First-principles data

Cs4CuAgAs2 (space group C2/m) by r2SCAN+rVV10 → atomic volume 34.6 Å3/atom
Ca<sub>2</sub>Cu(AsO<sub>4</sub>)<sub>2</sub>·2H<sub>2</sub>O (space group P2<sub>1</sub>/c) by r2SCAN+U → energy above the hull (EAH) 0.0 meV atom⁻¹, ρ<sub>calc</sub> 3.75 g/cc
P<sub>3</sub>SeTe<sub>4</sub>Y<sub>8</sub> (space group R-3m) by r2SCAN+rVV10 → imaginary part of the interband dielectric function at 0.5 eV 25, imaginary part of the interband dielectric function at 0.75 eV 12, imaginary part of the interband dielectric function at 1 eV 6.1, imaginary part of the interband dielectric function at 1.25 eV 3.5, imaginary part of the interband dielectric function at 1.5 eV 4.9, imaginary part of the interband dielectric function at 2 eV 5.8
Hf2ZrCo (space group P4/mmm) by r2SCAN meta-GGA → Co-projected spin moment magnitude from a calculation with spin-orbit coupling 1.46 μ_B, net μ<sub>spin</sub> (SOC) 1.17 μB per formula unit
aluminum plutonium americium oxide Al<sub>2</sub>PuAmO<sub>6</sub> (space group I-42m) by r2SCAN+U → magnetic moment at the Pu site 4.48 μ_B, magnetic moment at the Am site 5.59 μ_B
GeRbScSe<sub>3</sub> (space group P2<sub>1</sub>/m) by r2SCAN+rVV10 → nearest-neighbour bond length d(Ge–Se) 2.44 Å, nearest-neighbour bond length d(Sc–Se) 2.66 Å, nearest-neighbour bond length d(Rb–Se) 3.40 Å
As<sub>4</sub>Ni<sub>2</sub>Pd<sub>2</sub>TiZr<sub>2</sub> (space group Pm) by r2SCAN meta-GGA → atomic volume 16.6 Å3/atom
PdCuAgAu intermetallic (space group P4mm) by r2SCAN meta-GGA → volume-normalized absorption cross section of a small nanosphere in water (400–700 nm) 23 μm²/μm³, volume-normalized absorption cross section of a small nanosphere in water (700–1350 nm) 4.1 μm²/μm³
KNpS2 (space group R-3m) by r2SCAN+rVV10 shifted to the HSE06 gap → refractive index perpendicular to the c axis at 589 nm 2.20, refractive index for 589 nm light polarised parallel to the c-axis 2.21
Mg<sub>6</sub>RhPt intermetallic (space group I4/mmm) by r2SCAN meta-GGA → atomic volume 18.6 Å3/atom
ruthenium vanadium telluride RuV<sub>5</sub>Te<sub>12</sub> (space group C2/m) by HSE06 hybrid DFT → calculated E<sub>gap</sub> 0.00 eV
α-copper(II) arsenate (space group P2<sub>1</sub>/c) by HSE06 hybrid DFT → max. abs. magnetic moment per Cu atom (within atomic spheres) 0.78 μ_B
ZrMn<sub>4</sub>Al intermetallic (space group F-43m) by r2SCAN meta-GGA → ε<sub>1</sub> at 633 nm -6.8, imaginary part of the dielectric function at 633 nm 29
Sc<sub>2</sub>Te<sub>3</sub> (scandium(III) telluride) (space group P-1) by r2SCAN+rVV10 → bulk modulus K 42 GPa
chromium vanadium tungsten oxide CrVW<sub>2</sub>O<sub>8</sub> (space group Cmmm) by r2SCAN+U → Cr-projected spin moment magnitude from a calculation with spin-orbit coupling 2.47 μ_B, V-projected spin moment magnitude from a calculation with spin-orbit coupling 1.55 μ_B, W-projected spin moment magnitude from a calculation with spin-orbit coupling 0.49 μ_B, net μ<sub>spin</sub> (SOC) 6.96 μB per formula unit
Cu2SnS3 (space group Imm2) by r2SCAN meta-GGA → dip position in the reflection spectrum 610 nm, reflectance at the dip 25 %